Relaxed structures from a DFT study of Na on Zn's site at the Zn core of the 30° Shockley partial in ZnSe (F-43m)

They can include metastable forms and reference structures, such as a clean host or a free molecule. Learned potentials proposed many of the starting structures, and made any amorphous part.

The defect in the dipole's cell (NaSe288Zn287, charge -1), relaxed in r2SCAN:
576
Lattice="21.4935 -19.6491 0.9503 20.2659 19.6491 -1.1305 0 0 16.0278" pbc="T T T"
Se 11.008 9.372 -0.534
Zn 27.244 10.271 -0.522
Se 27.233 12.703 -0.485
Se 15.69 6.109 -0.375
Zn 24.973 6.966 -0.404
Se 17.989 9.382 -0.374
Se 24.941 9.413 -0.427
Zn 13.332 10.171 -0.433
Zn 20.305 10.206 -0.372
Se 13.359 12.644 -0.427
Se 20.314 12.661 -0.353
Zn 15.687 13.457 -0.36
Zn 22.633 13.499 -0.386
Zn 22.721 3.68 -0.26
Se 22.668 6.13 -0.342
Zn 18.003 6.923 -0.34
Se 22.666 15.948 -0.319
Zn 18.075 16.757 -0.27
Se 20.429 2.853 -0.24
Se 25.214 -0.471 -0.064
Zn 20.609 0.407 -0.08
Zn 27.443 0.47 -0.086
Zn 13.694 0.389 -0.031
Se 16.166 -3.688 0.147
Se 23.102 -3.704 0.097
Zn 18.452 -2.865 0.086
Zn 25.411 -2.91 0.125
Se 30.205 -3.634 0.233
Se 13.929 -6.952 0.329
Se 27.866 -6.955 0.251
Zn 30.187 -6.131 0.325
Zn 11.546 -2.864 0.288
Zn 9.291 -6.143 0.54
Se 9.272 -3.725 0.613
Zn 32.563 -2.925 0.575
Se 37.233 -3.727 0.662
Zn 4.724 -2.846 0.746
Se 39.694 -0.431 0.804
Se 4.806 -0.397 0.853
Se 32.785 -0.449 0.854
Zn 2.542 0.43 0.95
Zn 37.415 0.411 0.853
Zn 9.39 0.279 1.048
Se 37.589 2.859 1.047
Zn 5.125 3.677 1.191
Zn 33.059 3.767 1.23
Se 33.054 6.195 1.258
Se 9.818 2.762 1.366
Zn 7.52 6.895 1.4
Zn 28.417 7.068 1.436
Zn 30.76 0.612 1.494
Se 12.166 6.042 1.538
Se 28.392 9.498 1.489
Zn 26.084 13.52 1.532
Se 30.822 2.923 1.63
Zn 12.172 3.533 1.592
Se 26.133 6.159 1.601
Zn 14.48 6.878 1.616
Se 14.495 9.355 1.577
Se 21.468 9.394 1.629
Zn 16.814 10.178 1.626
Zn 23.779 10.227 1.58
Se 16.84 12.643 1.642
Se 23.774 12.672 1.608
Se 16.95 2.847 1.728
Zn 26.117 3.709 1.673
Se 19.186 6.12 1.67
Zn 21.493 6.942 1.657
Zn 19.163 13.473 1.655
Se 19.212 15.93 1.724
Zn 21.54 16.776 1.698
Se 23.849 2.852 1.776
Zn 19.246 3.666 1.751
Se 21.777 -0.428 1.941
Se 28.685 -0.439 1.935
Zn 17.146 0.397 1.919
Zn 24.058 0.412 1.916
Se 14.879 -0.427 1.974
Se 24.255 -16.765 2.103
Zn 19.642 -15.948 2.126
Se 19.625 -3.689 2.1
Zn 14.973 -2.871 2.14
Zn 21.924 -2.876 2.088
Se 19.702 -13.497 2.205
Se 26.661 -13.503 2.224
Zn 22.024 -12.676 2.188
Se 22.041 -10.219 2.211
Zn 17.41 -9.398 2.249
Zn 24.362 -9.415 2.228
Se 17.384 -6.954 2.229
Se 24.351 -6.954 2.194
Zn 26.672 -6.161 2.24
Zn 19.686 -6.138 2.182
Se 26.631 -3.694 2.15
Zn 28.951 -2.9 2.19
Zn 15.102 -12.658 2.289
Se 29.019 -10.264 2.319
Se 15.104 -10.22 2.326
Zn 12.749 -6.134 2.334
Se 12.704 -3.714 2.286
Zn 31.339 -9.447 2.404
Se 31.353 -6.959 2.351
Zn 10.453 -9.383 2.473
Se 10.445 -6.956 2.529
Zn 33.69 -6.189 2.519
Se 33.737 -3.712 2.586
Zn 8.135 -2.821 2.627
Se 5.827 -3.7 2.733
Zn 36.088 -2.907 2.668
Se 36.242 -0.443 2.844
Zn 40.861 0.417 2.816
Se 1.381 -0.413 2.945
Zn 6.017 0.371 2.862
Zn 33.996 0.464 2.869
Se 8.226 -0.46 2.978
Zn 36.505 3.715 3.075
Se 6.266 2.844 3.194
Se 34.204 2.884 3.191
Zn 31.895 7.011 3.275
Zn 8.666 3.503 3.383
Se 8.673 6.033 3.407
Se 29.573 6.237 3.442
Zn 29.549 3.822 3.48
Zn 10.989 6.872 3.518
Se 11.004 9.364 3.469
Zn 27.228 10.286 3.493
Se 27.229 12.712 3.529
Se 13.431 2.798 3.635
Se 15.688 6.101 3.629
Zn 24.96 6.975 3.591
Se 17.988 9.379 3.632
Se 24.932 9.419 3.584
Zn 13.328 10.171 3.57
Zn 20.304 10.205 3.632
Se 13.356 12.647 3.575
Zn 15.686 13.456 3.644
Zn 22.633 13.498 3.62
Se 27.32 2.89 3.689
Zn 15.724 3.635 3.706
Se 22.659 6.135 3.668
Zn 18 6.919 3.664
Se 20.315 12.66 3.654
Se 22.667 15.948 3.69
Zn 18.076 16.756 3.735
Se 20.416 2.85 3.777
Zn 22.698 3.687 3.761
Se 11.443 -0.51 3.86
Se 18.322 -0.422 3.942
Se 25.244 -0.426 3.943
Zn 20.603 0.403 3.928
Zn 27.492 0.469 3.906
Zn 13.652 0.323 3.981
Se 20.776 -16.778 4.121
Zn 23.11 -15.948 4.109
Se 23.119 -3.686 4.105
Zn 18.442 -2.87 4.093
Zn 25.428 -2.879 4.13
Se 23.174 -13.489 4.188
Zn 18.564 -12.666 4.217
Zn 25.507 -12.685 4.221
Se 18.57 -10.218 4.247
Se 25.53 -10.217 4.237
Zn 20.883 -9.402 4.216
Se 20.863 -6.949 4.188
Zn 16.208 -6.132 4.232
Zn 23.174 -6.142 4.189
Se 16.153 -3.691 4.152
Se 30.203 -3.63 4.241
Se 16.251 -13.492 4.279
Zn 13.933 -9.399 4.334
Zn 27.861 -9.425 4.305
Se 13.913 -6.967 4.331
Se 27.866 -6.946 4.259
Zn 30.189 -6.129 4.334
Zn 11.563 -2.844 4.327
Se 11.62 -10.207 4.46
Zn 9.286 -6.128 4.551
Se 9.271 -3.718 4.612
Zn 32.553 -2.908 4.579
Se 37.233 -3.728 4.667
Zn 4.725 -2.848 4.757
Se 39.695 -0.432 4.808
Se 4.808 -0.399 4.875
Se 32.764 -0.413 4.853
Zn 37.418 0.413 4.857
Zn 2.544 0.429 4.961
Se 37.61 2.859 5.064
Zn 5.116 3.682 5.183
Zn 33.085 3.791 5.187
Se 33.061 6.209 5.268
Zn 30.741 0.694 5.404
Se 9.897 2.767 5.439
Zn 7.515 6.91 5.376
Se 30.756 3.051 5.476
Se 12.184 6.086 5.543
Zn 28.408 7.038 5.451
Se 28.399 9.464 5.475
Zn 26.087 13.529 5.544
Zn 12.204 3.603 5.589
Se 26.125 6.163 5.6
Zn 14.501 6.897 5.62
Se 14.501 9.369 5.581
Se 21.463 9.399 5.638
Zn 16.82 10.184 5.631
Zn 23.773 10.235 5.591
Se 16.842 12.648 5.647
Se 23.775 12.68 5.618
Se 16.941 2.847 5.735
Zn 26.155 3.725 5.677
Se 19.181 6.122 5.678
Zn 21.487 6.948 5.666
Zn 19.165 13.474 5.661
Se 19.212 15.931 5.729
Zn 21.538 16.777 5.705
Zn 10.274 0.278 5.768
Se 23.889 2.859 5.764
Zn 19.236 3.668 5.764
Se 21.787 -0.42 5.947
Se 28.714 -0.401 5.947
Zn 17.146 0.398 5.933
Zn 24.067 0.417 5.928
Se 14.881 -0.433 5.992
Se 24.253 -16.764 6.108
Zn 19.659 -15.945 6.138
Se 19.629 -3.685 6.104
Zn 21.929 -2.87 6.094
Se 19.708 -13.493 6.213
Se 26.659 -13.498 6.225
Zn 22.03 -12.672 6.196
Se 22.046 -10.214 6.219
Zn 24.367 -9.407 6.237
Se 17.384 -6.951 6.233
Se 24.358 -6.943 6.202
Zn 19.687 -6.133 6.187
Zn 26.679 -6.146 6.249
Se 26.643 -3.673 6.158
Zn 14.981 -2.873 6.159
Zn 28.965 -2.882 6.2
Zn 15.115 -12.647 6.292
Se 29.02 -10.254 6.317
Se 15.1 -10.213 6.33
Zn 17.409 -9.394 6.253
Zn 12.75 -6.155 6.348
Se 12.715 -3.734 6.303
Zn 31.343 -9.448 6.409
Se 31.356 -6.957 6.357
Zn 10.456 -9.396 6.48
Se 10.444 -6.971 6.53
Zn 33.691 -6.182 6.521
Se 33.735 -3.701 6.584
Zn 8.164 -2.854 6.647
Se 5.84 -3.687 6.744
Zn 36.089 -2.905 6.672
Se 36.237 -0.439 6.845
Zn 40.861 0.418 6.82
Se 8.214 -0.434 6.906
Zn 5.983 0.447 6.871
Zn 33.991 0.463 6.88
Se 1.378 -0.414 6.951
Zn 36.485 3.714 7.068
Se 6.277 2.888 7.192
Se 34.166 2.887 7.169
Zn 31.905 7.02 7.294
Zn 8.674 3.622 7.37
Se 8.667 6.103 7.402
Zn 29.541 3.85 7.451
Se 29.577 6.256 7.452
Zn 11.002 6.883 7.533
Se 11.009 9.373 7.479
Zn 27.237 10.266 7.491
Se 27.232 12.696 7.529
Se 13.439 2.827 7.641
Se 15.688 6.109 7.639
Zn 24.958 6.976 7.609
Se 17.986 9.383 7.64
Se 24.934 9.418 7.587
Zn 13.332 10.174 7.577
Zn 20.3 10.209 7.643
Se 13.359 12.649 7.576
Zn 22.629 13.501 7.629
Se 27.325 2.9 7.692
Zn 15.74 3.646 7.72
Se 22.661 6.135 7.672
Zn 18 6.925 7.675
Se 20.312 12.663 7.662
Zn 15.689 13.457 7.651
Se 22.664 15.95 7.696
Zn 18.079 16.755 7.741
Se 20.433 2.855 7.776
Zn 22.721 3.688 7.758
Se 11.45 -0.467 7.938
Se 18.332 -0.42 7.948
Zn 20.612 0.408 7.936
Zn 27.5 0.478 7.927
Se 25.254 -0.418 7.953
Zn 13.692 0.386 7.983
Se 20.791 -16.778 8.129
Zn 23.121 -15.945 8.119
Se 23.124 -3.679 8.112
Zn 18.45 -2.867 8.101
Zn 25.434 -2.873 8.141
Se 23.18 -13.486 8.196
Zn 18.564 -12.667 8.223
Zn 25.515 -12.685 8.231
Se 25.534 -10.216 8.245
Zn 20.882 -9.4 8.221
Se 20.864 -6.946 8.194
Zn 16.213 -6.135 8.24
Zn 23.176 -6.137 8.196
Se 16.164 -3.695 8.162
Se 30.206 -3.626 8.248
Se 16.247 -13.492 8.285
Se 18.568 -10.218 8.252
Zn 13.939 -9.401 8.347
Zn 27.866 -9.431 8.315
Se 13.918 -6.971 8.343
Se 27.868 -6.947 8.266
Zn 30.189 -6.128 8.341
Zn 11.544 -2.868 8.302
Se 11.623 -10.202 8.472
Zn 9.289 -6.149 8.554
Se 9.271 -3.731 8.627
Zn 32.557 -2.911 8.587
Se 37.236 -3.728 8.669
Zn 4.721 -2.842 8.761
Se 39.699 -0.432 8.813
Se 4.806 -0.394 8.867
Se 32.771 -0.419 8.863
Zn 37.422 0.411 8.86
Zn 2.541 0.432 8.964
Se 37.615 2.858 9.046
Zn 9.391 0.278 9.063
Zn 5.126 3.677 9.207
Zn 33.09 3.793 9.193
Se 33.064 6.209 9.281
Zn 30.747 0.693 9.401
Se 9.817 2.761 9.38
Se 30.759 3.052 9.391
Zn 7.52 6.896 9.414
Zn 28.411 7.04 9.483
Se 28.401 9.465 9.481
Zn 26.079 13.524 9.541
Zn 12.171 3.533 9.607
Se 12.165 6.042 9.552
Se 26.127 6.165 9.61
Zn 14.479 6.879 9.63
Se 14.493 9.356 9.589
Se 21.462 9.396 9.643
Zn 16.813 10.179 9.641
Zn 23.772 10.229 9.599
Se 23.77 12.673 9.622
Se 16.948 2.847 9.741
Zn 26.161 3.728 9.704
Se 19.184 6.122 9.683
Zn 21.49 6.946 9.675
Se 16.838 12.645 9.656
Zn 19.161 13.474 9.671
Se 19.21 15.931 9.739
Zn 21.538 16.777 9.714
Se 23.893 2.861 9.768
Zn 19.243 3.668 9.764
Zn 17.145 0.397 9.932
Zn 24.071 0.419 9.942
Se 14.879 -0.429 9.988
Se 21.79 -0.418 9.954
Se 28.721 -0.396 9.96
Se 24.257 -16.763 10.12
Zn 19.662 -15.944 10.136
Se 19.632 -3.683 10.113
Zn 21.931 -2.868 10.103
Se 19.708 -13.493 10.218
Se 26.662 -13.502 10.238
Zn 22.029 -12.67 10.201
Se 22.046 -10.213 10.224
Zn 24.367 -9.405 10.241
Se 17.385 -6.95 10.243
Se 24.36 -6.941 10.207
Zn 19.689 -6.132 10.195
Se 26.648 -3.669 10.166
Zn 14.972 -2.873 10.153
Zn 28.972 -2.881 10.212
Zn 15.118 -12.648 10.304
Se 29.02 -10.263 10.332
Se 15.103 -10.214 10.341
Zn 17.411 -9.393 10.262
Zn 12.747 -6.14 10.349
Zn 26.68 -6.142 10.254
Se 12.703 -3.72 10.299
Zn 31.34 -9.448 10.417
Se 31.355 -6.959 10.364
Zn 10.458 -9.392 10.497
Se 10.444 -6.966 10.541
Zn 33.693 -6.194 10.524
Se 33.745 -3.719 10.581
Zn 8.133 -2.821 10.64
Se 5.824 -3.698 10.745
Zn 36.096 -2.911 10.678
Se 36.255 -0.448 10.848
Zn 40.86 0.418 10.829
Zn 6.016 0.371 10.878
Zn 34.006 0.446 10.891
Se 8.225 -0.461 10.992
Se 1.38 -0.413 10.958
Se 34.221 2.872 11.131
Zn 36.52 3.713 11.059
Se 6.265 2.844 11.21
Zn 31.901 7.01 11.317
Zn 8.665 3.503 11.397
Zn 29.558 3.828 11.419
Se 8.672 6.032 11.421
Se 29.578 6.241 11.466
Zn 10.988 6.871 11.533
Se 11.004 9.362 11.483
Zn 27.228 10.286 11.488
Se 27.229 12.711 11.529
Se 13.431 2.798 11.649
Se 15.687 6.102 11.643
Zn 24.965 6.969 11.631
Se 17.987 9.38 11.647
Se 24.934 9.415 11.593
Zn 13.328 10.168 11.583
Se 13.356 12.643 11.585
Zn 22.631 13.499 11.637
Se 27.332 2.903 11.708
Zn 15.725 3.636 11.72
Se 22.662 6.134 11.677
Zn 17.999 6.92 11.68
Zn 20.303 10.206 11.651
Se 20.313 12.661 11.669
Zn 15.684 13.455 11.66
Se 22.665 15.948 11.705
Zn 18.074 16.757 11.75
Se 20.425 2.852 11.778
Zn 22.711 3.687 11.76
Se 11.442 -0.509 11.871
Zn 20.605 0.406 11.941
Zn 27.5 0.483 11.947
Se 18.323 -0.42 11.953
Se 25.253 -0.419 11.962
Zn 13.651 0.323 11.994
Se 20.774 -16.777 12.14
Zn 23.108 -15.948 12.126
Se 23.124 -3.682 12.119
Zn 18.442 -2.868 12.106
Se 23.174 -13.488 12.202
Zn 18.565 -12.666 12.231
Zn 25.507 -12.684 12.235
Se 25.53 -10.216 12.25
Zn 20.884 -9.4 12.228
Se 20.865 -6.947 12.2
Zn 16.209 -6.13 12.247
Zn 23.177 -6.139 12.204
Se 16.154 -3.69 12.165
Zn 25.433 -2.874 12.15
Se 16.252 -13.494 12.293
Se 18.571 -10.218 12.258
Zn 27.861 -9.425 12.317
Se 13.913 -6.965 12.346
Se 27.866 -6.945 12.27
Zn 30.189 -6.129 12.348
Se 30.213 -3.632 12.258
Zn 11.562 -2.843 12.34
Zn 13.934 -9.398 12.355
Se 11.623 -10.207 12.483
Zn 9.286 -6.128 12.564
Se 9.271 -3.718 12.623
Zn 32.581 -2.95 12.594
Se 37.232 -3.729 12.682
Zn 4.723 -2.848 12.771
Se 39.693 -0.43 12.822
Se 32.833 -0.484 12.869
Se 4.805 -0.399 12.889
Zn 37.414 0.412 12.873
Zn 2.541 0.428 12.976
Se 37.585 2.86 13.076
Zn 33.133 3.764 13.142
Se 30.896 2.899 13.176
Zn 5.113 3.681 13.198
Zn 30.765 0.582 13.305
Se 33.061 6.191 13.295
Zn 7.513 6.907 13.389
Se 9.898 2.768 13.453
Zn 28.419 7.071 13.509
Se 28.392 9.499 13.47
Zn 12.205 3.603 13.604
Se 12.184 6.086 13.558
Se 26.138 6.152 13.617
Zn 14.501 6.897 13.635
Se 14.5 9.369 13.596
Zn 16.82 10.185 13.647
Zn 23.78 10.231 13.607
Se 23.778 12.677 13.63
Zn 26.091 13.525 13.552
Se 16.946 2.849 13.745
Zn 26.156 3.702 13.749
Se 19.185 6.122 13.69
Zn 21.493 6.943 13.683
Se 21.468 9.396 13.651
Se 16.84 12.648 13.663
Zn 19.163 13.475 13.677
Se 19.209 15.932 13.745
Zn 21.536 16.777 13.72
Zn 10.276 0.278 13.781
Se 23.871 2.856 13.762
Zn 19.243 3.667 13.771
Zn 17.147 0.4 13.945
Zn 24.061 0.417 13.949
Se 14.882 -0.43 14.005
Se 21.78 -0.425 13.957
Se 28.716 -0.409 13.964
Se 24.248 -16.765 14.126
Se 19.626 -3.687 14.116
Zn 21.925 -2.873 14.107
Zn 19.64 -15.949 14.153
Se 19.702 -13.497 14.227
Se 26.657 -13.5 14.239
Zn 22.025 -12.676 14.21
Se 22.043 -10.218 14.232
Zn 24.365 -9.413 14.25
Se 17.384 -6.952 14.246
Se 24.356 -6.95 14.215
Zn 19.687 -6.136 14.199
Se 26.641 -3.685 14.172
Zn 14.983 -2.869 14.171
Zn 28.96 -2.881 14.213
Zn 15.102 -12.653 14.309
Se 29.017 -10.258 14.33
Se 15.105 -10.216 14.344
Zn 17.411 -9.396 14.266
Zn 26.677 -6.155 14.262
Se 12.716 -3.728 14.316
Zn 31.34 -9.453 14.422
Se 31.354 -6.965 14.371
Zn 12.752 -6.148 14.362
Zn 10.455 -9.386 14.504
Se 10.446 -6.959 14.543
Zn 33.693 -6.203 14.54
Se 33.744 -3.732 14.609
Zn 8.165 -2.854 14.659
Zn 36.088 -2.907 14.69
Se 5.841 -3.69 14.755
Zn 40.855 0.417 14.837
Se 8.214 -0.433 14.918
Se 36.241 -0.441 14.865
Zn 5.982 0.445 14.885
Zn 33.991 0.462 14.905
Se 1.373 -0.413 14.966
Zn 36.453 3.705 15.092
Se 6.277 2.887 15.206
Se 34.133 2.886 15.194
Zn 31.879 7.064 15.313
Zn 8.674 3.621 15.384
Na 29.673 3.746 15.379
Se 8.666 6.102 15.415
Se 29.587 6.386 15.475
Zn 11.001 6.882 15.547
Se 13.443 2.829 15.654
Zn 15.746 3.647 15.733
Se 27.207 2.836 15.752
Se 11.451 -0.463 15.952
Se 18.329 -0.419 15.961
Se 20.775 -16.778 16.146
Zn 23.109 -15.948 16.134
Se 23.175 -13.49 16.21
Zn 18.554 -12.674 16.238
Zn 25.511 -12.69 16.244
Zn 20.876 -9.41 16.235
Se 20.854 -6.958 16.208
Zn 23.165 -6.156 16.209
Se 16.24 -13.5 16.3
Se 18.563 -10.225 16.266
Se 25.53 -10.222 16.259
Zn 27.864 -9.437 16.328
Zn 16.222 -6.126 16.254
Zn 13.958 -9.378 16.36
Se 11.652 -10.158 16.486
